| formula | symmetry | system | method | result |
|---|---|---|---|---|
| 1T-SnSe2 | P-3m1 | +3% biaxial strain in the (0001) plane | PBE+D3(BJ) | energy relative to the unstrained cell 14.03 meV/atom; mean in-plane stress, positive in tension 2.729 GPa |
| rock-salt indium nitride | - | -0.75% biaxial strain in the (001) plane | GFN1-xTB (tight binding) | energy relative to the unstrained cell 1.342 meV/atom; mean in-plane stress, positive in tension -2.452 GPa |
| MoGeSi | I4mm | +3% biaxial strain in the (001) plane | LDA | energy relative to the unstrained cell 33.36 meV/atom; mean in-plane stress, positive in tension 12.27 GPa |
| TiRuO$_4$ | Pmn2$_1$ | -2.25% uniaxial strain along [001], other dimensions held | PBEsol | energy relative to the unstrained cell 5.223 meV/atom; uniaxial stress, positive in tension -6.772 GPa |